| Formula | System | Theory | Remark | Result |
|---|---|---|---|---|
| non-crystalline HfO2 with an areal fluorine density of 6.7 atoms nm⁻² | tetrakis(dimethylamido)hafnium adsorbed, simulation cell cross-section 1.19 nm² | transition-state theory on rev-vdW-DF2//r2SCAN+rVV10 | not checked against measurements; one patch of a glass that a learned potential made; the slab has a lower form | Arrhenius parameter Ea of molecular desorption at 250 °C 2.12 eV; base-10 logarithm of the rate constant for desorption of the intact molecule in s⁻¹ at 150 °C -2.1; base-10 logarithm of the rate constant for desorption of the intact molecule in s⁻¹ at 250 °C 2.8; base-10 logarithm of the rate constant for desorption of the intact molecule in s⁻¹ at 350 °C 6.0; base-10 logarithm of the rate constant for desorption of the intact molecule in s⁻¹ at 450 °C 8.4 |
| clean tungsten (110) surface | (cyclopentadienyl)tris(dimethylamido)zirconium adsorbed on a full inhibitor layer of (dimethylamino)trimethylsilane (bound by SiMe3(NMe2) → SiC5H14N* + ½ H2; 2.0 per nm²), less one molecule per cell,, simulation cell cross-section 1.48 nm² | transition-state theory on optB88-vdW//r2SCAN+rVV10 | not checked against measurements; with estimated vibrations | Arrhenius parameter Ea of molecular desorption at 250 °C 1.87 eV; base-10 logarithm of the rate constant for desorption of the intact molecule in s⁻¹ at 150 °C 1.8; base-10 logarithm of the rate constant for desorption of the intact molecule in s⁻¹ at 250 °C 6.1; base-10 logarithm of the rate constant for desorption of the intact molecule in s⁻¹ at 350 °C 9.0 |
| methylated amorphous SiO2 (a model of SiOCH), with 2.8 Si-CH3 and 1.4 OH per nm² | triisobutylaluminium adsorbed on a full inhibitor layer of (dimethylamino)trimethylsilane (bound by SiMe3(NMe2) + H* → SiC3H9* + C2H7N; 0.7 per nm²), 1.45 nm² cell | transition-state theory on rev-vdW-DF2//r2SCAN+rVV10 | not checked against measurements; one patch of a glass that a learned potential made; the slab may have a lower form; with estimated vibrations | Arrhenius parameter Ea of molecular desorption at 250 °C 0.68 eV; base-10 logarithm of the rate constant for desorption of the intact molecule in s⁻¹ at 150 °C 11.3; base-10 logarithm of the rate constant for desorption of the intact molecule in s⁻¹ at 250 °C 12.8 |
| NH/TiN(111) (1 ML, adsorbed at the next-layer N sites) | MoF6 adsorbed, simulation cell cross-section 0.93 nm² | transition-state theory on rev-vdW-DF2//r2SCAN+rVV10 | not checked against measurements; crowded by its periodic images; the adsorbed molecule is an ion | Arrhenius parameter Ea of molecular desorption at 250 °C 1.53 eV; base-10 logarithm of the rate constant for desorption of the intact molecule in s⁻¹ at 150 °C -3.2; base-10 logarithm of the rate constant for desorption of the intact molecule in s⁻¹ at 250 °C 0.3; base-10 logarithm of the rate constant for desorption of the intact molecule in s⁻¹ at 350 °C 2.6; base-10 logarithm of the rate constant for desorption of the intact molecule in s⁻¹ at 450 °C 4.3 |